First-principles data

MEAM (force field) run on ω-titanium, +1.5% uniaxial strain along [0001] finished: lowest ω_opt(Γ) (< 0 if imaginary) = 77.12 cm-1
DFT-PBEsol run on SrCa2Mg6N6 (P-31m, No. 162) finished: electron effective mass m* = 0.21 m0
HSE12s run on In3GaN2Sb2 (Cm, No. 8) finished: density of states N(E) averaged over approximately E_F ± 0.4 eV = 0.115 states/eV per atom
r2SCAN+D3(BJ)-ATM run on BaCaGeS4 (P2_1/m, No. 11) finished: hole effective mass (harmonic mean over directions) = 0.748 m0
DFT-HSE06 run on PbCd5Se6 (R3, No. 146) finished: mean atomic volume = 30.6 Å³/atom
DFT-PBEsol run on scandium orthotantalate (ScTaO4) (I4_1/amd, No. 141) finished: formation energy from the elements = -3.06 eV atom⁻¹
DFT (LDA) run on ZnIn2SnN4 (I-42m, No. 121) finished: arithmetic mean of the Voigt and Reuss shear moduli = 56.73 GPa, VRH-averaged elastic modulus E = 150.4 GPa, C11 = 181.3 GPa, C12 = 123.3 GPa, C13 = 124.3 GPa, C33 = 190.6 GPa
HSE12s run on LaPdNiZn (R3m, No. 160) (remark: without LO-TO splitting) finished: ω_max(Γ) = 206 cm-1
DFT-PBEsol run on Ni2PdS4 (Cmmm, No. 65), at 3 GPa (remark: without LO-TO splitting) finished: ω_max(Γ) = 322 cm-1
GLLB-SC run on InAl5AsSb5 (P3m1), +3% biaxial strain in the (11-20) plane, other dimensions held finished: theoretical band gap = 0.61 eV
DFT-r2SCAN run on Bi5SbWO12 (P1), +4.5% biaxial strain in the (010) plane, other dimensions held finished: total energy per atom referenced to zero strain = 20.66 meV per atom, mean in-plane normal stress in the tension-positive convention = 3.848 GPa
optB88-vdW run on layered hexagonal MgMoN2 (remark: doubtful: it includes the strain energy of another functional's geometry) finished: formation energy from the elements = -1.31 eV atom⁻¹